Computed values

At the DFT (PBEsol) level, NaRuF6 (R-3) (remark: doubtful: it relaxed to a cell whose proportions differ from the given one's by over 8%) shows a bulk elastic modulus of 4 GPa.

According to HSE06+D3(BJ), ZrTaSeTe3 (P3m1) (+1% biaxial strain in the (0001) plane) (remark: without LO-TO splitting) has a highest phonon wavenumber at q = 0 (without LO–TO splitting) of 272 1/cm.

At the HSE06 hybrid DFT level, WV3C4 (Amm2) (on the lattice of WSi3C4) shows a calculated VBM–CBM gap of 0.00 eV.

According to r2SCAN meta-GGA, indium monochloride (Cmcm) (+0.75% biaxial strain in the (001) plane) has an E(ε) − E(0) of 0.161 meV/atom and a mean in-plane stress σ∥ (positive = tensile) of 0.115 GPa.